At the DFT-r2SCAN level, SbSe5Ta (space group I4mm) shows a DOS near EF (about ±0.2 eV) of 0.447 states/eV per atom. At the DFT-PBE level, C3Hf2NZr2 (space group R-3m) shows a DOS near EF (about ±0.2 eV) of 0.148 states/eV per atom. According to DFT-PBE, ZrTi2Nb2N5 (space group R3m) has a DOS near EF (about ±0.2 eV) of 0.397 states/eV per atom. At the DFT-PBEsol level, LuHfNbAl (space group Pmm2) shows a DOS near EF (about ±0.2 eV) of 1.293 states/eV per atom and an average electron speed at the Fermi level of 2.535 10⁵ m/s. At the DFT-PBEsol level, ZrTi2PtSi4 (space group Pm) (-0.5% biaxial strain in the (001) plane) shows a DOS near EF (about ±0.2 eV) of 0.567 states/eV per atom, an energy relative to the unstrained structure of 0.319 meV per atom and a mean in-plane stress σ∥ (positive = tensile) of -0.822 GPa. At the SCAN level, ZrSi (space group Fm-3m) shows a DOS near EF (about ±0.2 eV) of 0.219 states/eV per atom and an average electron speed at the Fermi level of 4.676 10⁵ m/s. At the DFT-PBEsol level, Ru2FePb (space group Fm-3m) (remark: doubtful) shows a DOS near EF (about ±0.2 eV) of 0.565 states/eV per atom and a DOS spin polarization near EF of 51.37 %. According to DFT-PBE, CGe4 (space group C2/m) has a DOS near EF (about ±0.2 eV) of 0.076 states/eV per atom. According to DFT-PBE, C5Nb2Ta2Ti (space group Cm) (biaxially strained by -1.2% in the (010) plane) has a DOS near EF (about ±0.2 eV) of 0.311 states/eV per atom, an energy relative to the unstrained structure of 6.693 meV per atom and a mean in-plane stress σ∥ (positive = tensile) of -8.015 GPa. According to DFT (LDA), rocksalt CV (biaxially strained by -2% in the (001) plane) has a DOS near EF (about ±0.2 eV) of 0.509 states/eV per atom, an average electron speed at the Fermi level of 5.048 10⁵ m/s, an energy relative to the unstrained structure of 20.13 meV per atom and a mean in-plane stress σ∥ (positive = tensile) of -18.67 GPa. In experiments on unstrained Co (P63/mmc), the ordered moment is 1.72 μB (for Co, 0 K, neutron diffraction). According to DFT (LDA), hcp Co (space group P63/mmc) (biaxially strained by +2.4% in the (0001) plane) has a DOS near EF (about ±0.2 eV) of 0.908 states/eV per atom, a DOS spin polarization near EF of -52.67 % and a max. atomic spin moment ms of 1.593 μB. At the LDA (VWN) level, γ-N3Nb4 (space group I4/mmm) shows a DOS near EF (about ±0.2 eV) of 0.403 states/eV per atom. According to optB88-vdW, As2Cl2MnMo (space group Cm) (biaxially strained by +2.4% in the (001) plane) has a DOS near EF (about ±0.2 eV) of 0.547 states/eV per atom, a DOS spin polarization near EF of -12.29 % and a max. atomic spin moment ms of 2.244 μB. According to r2SCAN+SOC, AlInNSb (space group P3m1) (-2% [0001] uniaxial strain) has a DOS near EF (about ±0.2 eV) of 0.147 states/eV per atom and a stress along the uniaxial loading direction (positive for tension) of -2.780 GPa. According to DFT-PBEsol, Co3Pt2Ni2 (space group I4/mmm) has a DOS near EF (about ±0.2 eV) of 1.303 states/eV per atom, a DOS spin polarization near EF of -70.20 % and a max. atomic spin moment ms of 1.781 μB. According to DFT-PBEsol, RuCoAl (space group Cmcm) (+3% biaxial strain in the (001) plane, other dimensions held) has a DOS near EF (about ±0.2 eV) of 0.930 states/eV per atom, a DOS spin polarization near EF of -24.07 %, a max. atomic spin moment ms of 1.637 μB and a mean in-plane stress σ∥ (positive = tensile) of 12.18 GPa. According to PBE+D2, ordered In0.5Ga0.5P0.5Sb0.5 (space group P3m1) (biaxially strained by +1.6% in the (0001) plane) has a DOS near EF (about ±0.2 eV) of 0.155 states/eV per atom and an average electron speed at the Fermi level of 3.324 10⁵ m/s. According to DFT-r2SCAN, Ba2SbI (space group P4/mmm) (+2.4% biaxial strain in the (001) plane, other dimensions held) (remark: doubtful) has a DOS near EF (about ±0.2 eV) of 0.078 states/eV per atom. At the DFT-r2SCAN level, CSi5 (space group P3m1) shows a DOS near EF (about ±0.2 eV) of 0.066 states/eV per atom, a G_VRH of 72.93 GPa, an aggregate Young's modulus Y (VRH) of 178.8 GPa, a c11 of 188.6 GPa, a c12 of 55.25 GPa and a c13 of 55.31 GPa. At the DFT-PBE level, O2Se2VY (space group P-4m2) (under an applied pressure of 1.5 GPa) shows a DOS near EF (about ±0.2 eV) of 0.787 states/eV per atom. At the DFT-PBEsol level, CrNiF4 (space group Cmmm) (remark: not the ground state) shows a DOS near EF (about ±0.2 eV) of 0.652 states/eV per atom and a DOS spin polarization near EF of -50.54 %. According to TPSS, breithauptite (NiSb) (space group P63/mmc) (initial space group P63/mmc) has a DOS near EF (about ±0.2 eV) of 0.500 states/eV per atom and an average electron speed at the Fermi level of 6.207 10⁵ m/s. In the lab, FeBr2 (P-3m1) shows an ordered moment of 4.4 μB (hexagonal, for Fe, neutron diffraction). At the DFT-r2SCAN level, CdI2-type FeBr2 (space group P-3m1) shows a DOS near EF (about ±0.2 eV) of 0.778 states/eV per atom, an average electron speed at the Fermi level of 1.633 10⁵ m/s, a DOS spin polarization near EF of -100 % and a max. atomic spin moment ms of 3.487 μB. At the DFT-PBEsol level, CsCl-type LiPd (biaxially strained by +1% in the (001) plane) shows a DOS near EF (about ±0.2 eV) of 0.348 states/eV per atom, an average electron speed at the Fermi level of 7.427 10⁵ m/s, an energy relative to the unstrained structure of 0.582 meV per atom and a mean in-plane stress σ∥ (positive = tensile) of 0.818 GPa.